clean AlN(10-10), neutral Be atom on Al's site, 1.23 nm² cell by r2SCAN+rVV10 (remark: a carrier lies partly on the slab's underside; includes a rearrangement of the surface) -> average beryllium–host bond length (beryllium in the second atomic layer) 1.67 Å, mean length of the Be atom's bonds to the host (in the fourth atomic layer) 1.72 Å